Simulation summary

crystal; space group; system; method; remark; result
clean (100) surface of TiN; -; "reaction BuCCH → C6H10* (in which its C bonds to the surface's N; BuCCH = 1-hexyne), in-plane cell area 1.16 nm²"; optB88-vdW//r2SCAN+rVV10; not checked against measurements; ΔE, separated reactants → adsorbed products -0.87 eV
reaction Mo(C6H6)2(g) → Mo(C6H6)(g) + C6H6(g); -; -; PBE0-D3(BJ)//ωB97X-D3(BJ); not checked against measurements; bond dissociation energy (BDE) at 0 K 3.47 eV
gaseous V(O)Me2; -; name: dimethyloxovanadium; ωB97X-D3(BJ); -; zero-point energy correction 1.969 eV
Mo(CH2CHCH2)* + O* → Mo(CH2CHCH)* + OH* on Mo(110); -; -; harmonic transition-state theory on r2SCAN+rVV10//rev-vdW-DF2; the same calculation in rev-vdW-DF2 missed its lab check on barriers; "log10(k_f/s⁻¹) at 200 °C, per site at unit coverages 0.1; log10(k_f/s⁻¹) at 300 °C, per site at unit coverages 2.3; log10(k_f/s⁻¹) at 400 °C, per site at unit coverages 3.9; log10 of the site-normalized backward rate constant in s⁻¹ at unit coverages, 300 °C 9.8"
a-Ta2O5 slab with 4.7 surface OH per nm²; -; "reaction [C6H5N]H* + HfCl4 → [C6H5N]HfCl3* + HCl at a full inhibitor layer of aniline (bound by aniline + OH* → C6H6N* + H2O; 3.9 per nm²), in-plane cell area 1.27 nm²"; ωB97M-V//r2SCAN+rVV10; "not checked against measurements; one patch of a glass that a learned potential made; the slab has a lower form"; "transition-state level, with the zero of energy at the separated reactants 1.20 eV; ΔE‡ (from the adsorbed state) 1.87 eV; ΔE, separated reactants → adsorbed products 0.98 eV; reaction energy between isolated reactants and isolated products 1.02 eV"
an isolated pair of neutral Ni and As atoms; -; lowest electronic state found; scalar-relativistic r2SCAN; -; "E(next) − E(lowest) for the electron configurations found at R = 1.2 Å 0.69 eV; E(next) − E(lowest) for the electron configurations found at R = 1.3 Å 0.22 eV; E(next) − E(lowest) for the electron configurations found at R = 1.4 Å 0.09 eV; E(next) − E(lowest) for the electron configurations found at R = 1.5 Å 0.26 eV; E(next) − E(lowest) for the electron configurations found at R = 1.6 Å 0.35 eV; E(next) − E(lowest) for the electron configurations found at R = 1.8 Å 0.25 eV"
rutile TiO2; P42/mnm, tetragonal; Al at the Ti position paired with a vacancy on the O sublattice, charge +2, spin 1/2, about C1 symmetry, nucleus: O with 2 Ti at 1.86 to 2.12 Å and 1 Al at 1.89 Å, 2.58 Å from the atom with the most spin; PBEsol on HSE06 geometries; -; "¹⁷O isotropic hyperfine coupling constant -4.23 MHz; A_dip(¹⁷O) (A∥ = A_iso + 2A_dip) -7.16 MHz; net spin within the atom's Voronoi cell 0.044 electrons"
gas-phase dissociative electron attachment e⁻ + RhCp(CO) → Rh(CO)⁻ + Cp; -; -; B2GP-PLYP-D3(BJ)//ωB97X-D3(BJ); "not checked against measurements; a ground state's spin is unsure"; 0 K thermochemical threshold energy 1.59 eV
a-SiO2 slab with 4.1 surface OH per nm²; -; "reaction [C4H11O2Si]* + Mo(CO)6 → [C4H11O2Si]Mo(CO)5* + CO at a full inhibitor layer of butyltrihydroxysilane (bound by Si(nBu)(OH)3 + H* → SiC4H11O2* + H2O; 2.8 per nm²), less one molecule per cell,, 1.45 nm² slab cell, gas phase at 10 Pa"; transition-state theory on HSE06-D3(BJ)//r2SCAN+rVV10; "not checked against measurements; one patch of a glass that a learned potential made; the slab has a lower form; with estimated vibrations"; "log10 of the site-normalized net reaction rate in s⁻¹ at 150 °C, with competing channels neglected -7.5; log10 of the site-normalized net reaction rate in s⁻¹ at 250 °C, with competing channels neglected -6.1; log10 of the site-normalized net reaction rate in s⁻¹ at 350 °C, with competing channels neglected -5.1"
reaction Mo(C6H6)2* → Mo(cyclo[CCHCHCHCHCH])(C6H6)* + H* on Mo/N-terminated β-Mo2N(001); -; -; RPBE//rev-vdW-DF2; -; apparent activation energy relative to the gas-phase reactant 0.62 eV
the gas-phase ion-pair formation e⁻ + HfCl3Br → HfCl3⁺ + Br⁻ + e⁻; -; -; B2GP-PLYP-D3(BJ)//ωB97X-D3(BJ); not checked against measurements; 0 K thermochemical threshold energy 9.13 eV
the gas-phase dissociation SnBrI → SnI + Br; -; -; CCSD(T)//ωB97X-D3(BJ); not checked against measurements; bond dissociation energy (BDE) at 0 K 3.23 eV
Si; -; Fe interstitial defect paired with a H interstitial defect, charge +1, spin 1, about Cs symmetry, nucleus: Si with 1 H at 1.64 Å, 4 Si at 2.36 to 2.55 Å and 1 Fe at 2.44 Å, 2.44 Å from the atom with the most spin; r2SCAN on HSE06 geometries; the isotropic part lacks core polarization; "Fermi-contact hyperfine coupling a for silicon-29 19.7 MHz; anisotropic part b of the silicon-29 hyperfine interaction (where A∥ = a + 2b) -2.73 MHz"
aluminum nitride (AlN); -; La at the Al position; HSE06; -; PL band width W(300 K) for electron capture by the +1 state 0.60 eV
the reaction BH2OC(CF3)(CHC(CF3)(O))* → BHOC(CF3)(CHC(CF3)(O))* + H* on Ir(211); -; -; harmonic transition-state theory on rev-vdW-DF2; "this method missed its lab check on barriers; the barrier may be far too high, as the path may not begin at the reactant's lowest pose"; "log10 of the site-normalized backward rate constant in s⁻¹ at unit coverages, 300 °C 3.0; log10 of the reactive sticking coefficient at 300 °C 0.0"
CHCHCCHCO adsorbed on Cu(111); -; -; optB88-vdW//rev-vdW-DF2; the same calculation in rev-vdW-DF2 missed its lab check; E_form (ref. CH4(g), H2O(g), H2(g)) 7.94 eV
CsCl-type RuAl(110) with one adsorbed Cl atom per cell; -; 101 Å² surface cell; r2SCAN + Boltzmann transport; this method missed its lab check on pure metals; "diffuse scattering fraction 1 - p (0 for specular scattering) 0.520; current-direction-averaged slope of film resistivity versus inverse thickness per surface, thick-film limit 5.67 μΩ cm nm; resistivity size-effect coefficient per surface, Δρ × t, thick-film limit, transport along [001] 1.70 μΩ cm nm; resistivity size-effect coefficient per surface, Δρ × t, thick-film limit, transport along [1-10] 9.64 μΩ cm nm; diffuse-scattering cross-section of a single defect 11.0 Å²; rise in ρd above the clean-surface value, normalised to one defect per nm² 1.20 μΩ cm nm"
an extra Zn atom in amorphous sp²-bonded BN; -; charge 0, mean over cells; r2SCAN; "the glass is a bond-switching model; charge or spin leaves the guest in some cells; an electronic state is unsure"; "Q_Bader(Zn) at the saddle point of the migration path 0.61 e; total magnetisation at the diffusion saddle point 0 μ_B; shortest interatomic distance to Zn at the migration transition state 2.19 angstrom; distortion energy of the amorphous matrix at the saddle point for migration 0.38 eV"
gas-phase DI channel e⁻ + CoI2 → 2e⁻ + CoI⁺ + I; -; -; r2SCAN-D4//ωB97X-D3(BJ); "not checked against measurements; includes a large, rough spin-orbit shift; an electronic state is unsure"; 0 K thermochemical threshold energy 11.20 eV
reaction SiH2CH3* → CH3* + SiH2* on Si-terminated PtSi(011) (axes b < a < c); -; -; RPBE//rev-vdW-DF2; not checked against measurements; reaction energy with each species adsorbed separately -0.16 eV
LiNbO3-type LiTaO3; -; La at the Ta position; HSE06; -; "shortest La–O bond length, q = +4 2.23 angstrom; distance of the La atom from the lattice site, charge +4 0.42 angstrom; shortest La–O bond length, q = +2 2.17 angstrom; distance of the La atom from the lattice site, charge +2 0.34 angstrom; shortest La–O bond length, q = -2 2.23 angstrom; distance of the La atom from the lattice site, charge -2 0.19 angstrom"
AB-type thermal ALD process (A = [RhCl(PF3)2]2, B = Si3H8) for RhSi on Si-terminated RhSi(011) in the MnP structure (lattice constants b < a < c); -; doses: 10 Pa for 2 s then 100 Pa for 10 s, with 5 s purges; a mean-field microkinetic model on RPBE//rev-vdW-DF2 (worse than guessing on published processes); "this model missed its lab check; growth from the precursor alone may be false; some by-products' volatility is assumed; saturation is unsure, as dense layers rebuild the surface; self-limited growth, off the film's composition"; "net growth per cycle (GPC) of Rh at 300 °C 0.64 atoms/nm²; net growth per cycle (GPC) of Si at 300 °C 0.35 atoms/nm²"
CH2CO* fragmentation step giving CH2* + CO* on an Ni(111) slab; -; -; RPBE//rev-vdW-DF2; -; "energy barrier for the surface reaction from the adsorbed initial state 0.26 eV; apparent activation energy relative to the gas-phase reactant -0.14 eV"
amorphous In-Ga-Zn oxide (In:Ga:Zn = 3:1:2); -; "O atom (bonded to 2 In, 1 Ga and 1 Zn; 3.36 Å from the defect) at interstitial H (charge +1; as a hydroxyl; nearest metals Zn at 2.3 Å, Zn at 2.3 Å, Zn at 2.5 Å, In at 2.6 Å and In at 2.7 Å)"; HSE06 on r2SCAN geometries; "such values missed their lab check; a learned potential made the glass"; ¹⁷O quadrupole coupling C_Q (eQV_zz/h) -1.89 MHz
additional H atom in a-Ta4N5; -; in one cell, at the highest saddle of the easiest endless path, with nearby atoms N 1.25, N 1.36, Ta 2.06, Ta 2.40, Ta 2.59 Å away; r2SCAN; a learned potential made the glass; "imaginary vibrational frequency of H in the fixed host (lowest of three modes) 1162 cm⁻¹; middle of the three H normal-mode frequencies in a rigid host 1032 cm^-1; hydrogen vibrational wavenumber in the fixed host (highest of three modes) 1503 cm^-1"
β-Si3N4; P63/m, hexagonal; C at the Si position paired with a vacancy on the N sublattice, charge +3, on the N site with 3 Si at 1.73 Å, atom: C with 3 N at 1.38 to 1.40 Å, part of the defect; r2SCAN; -; ground-state Bader charge of C 1.56 e
HfO2(-111) (monoclinic, fluorinated, 18.3 F/nm²); -; one impact of a neutral 25 eV F atom, incidence along the surface normal, impact parameter 1.14 Å with respect to F at height 1.0 Å and 1.30 Å with respect to Hf at depth 0.5 Å, surface temperature 0 K, depth counted downward from the top host atom; r2SCAN molecular dynamics; one trajectory, not a mean; "E_kin of the projectile at 0.6 fs 25.03 eV; E_kin of the projectile at 4.5 fs 25.06 eV; E_kin of the projectile at 8.5 fs 24.61 eV; E_kin of the projectile at 12.6 fs 21.17 eV; E_kin of the projectile at 17 fs 19.35 eV; E_kin of the projectile at 21.6 fs 16.81 eV"
amorphous In-Zn oxide (In:Zn = 1:1); -; In atom (bonded to 5 O at 2.07 to 2.18 Å), defect-free, quenched sample 3; r2SCAN with semicore states; "such values missed their lab check, which had only other elements; a learned potential made the glass"; QCC C_Q for In-115 304 MHz
amorphous-phase Ta50N32O18; -; nonmagnetic calculation; PBEsol on rescaled r2SCAN cells; "not checked against measurements; a learned potential made the glass"; ρ_m 13.33 g/cm^3
sublimation Cu2(C7H12N3)2(s) → Cu2(C7H12N3)2(g) (C7H12N3 has SMILES C1CN=C2[N-]CCCN2C1); -; P21/c molecular crystal with 2 formula units in the primitive unit cell; rev-vdW-DF2; "this method missed its lab check on differences between like compounds; this functional's sublimation energies depend on the pseudopotentials"; "electronic energy change on sublimation (no vibrational terms) 170.2 kJ/mol; molar enthalpy of sublimation at T = 298 K 168.0 kJ/mol; E_coh (relative to isolated molecules at the in-crystal geometry) 174.1 kJ/mol; energy change on relaxing an isolated molecule from its crystal geometry -3.9 kJ/mol"
Si2CN4; Aea2; As on Si's site; r2SCAN; -; "N_unpaired (q = +1) 0.0; N_unpaired (q = 0) 1; N_unpaired (q = -1) 0.0"
Ce-substituted Hf0.5Zr0.5O2 (monoclinic, P21/c) with a Ce cation fraction of 6.25%; -; in-plane cell vectors of the polar phase's (111) plane scaled by 0% biaxial strain, own orientation of lowest energy, one special quasi-random Hf15Zr15Ce2O64 cell; r2SCAN; "not checked against measurements; the monoclinic phase is strongly distorted"; "mean strain-clamped static permittivity, electronic plus ionic 29.9; static relative permittivity perpendicular to the film, strain fixed, long axis ~55° and twofold axis ~55° from the normal, normal in its acute angle 24.8; average high-frequency dielectric constant ε_∞ 4.82; smallest principal component of the clamped static dielectric tensor 17.8; intermediate principal component of the static permittivity tensor (clamped) 26.2; highest principal static k value at fixed strain 45.8"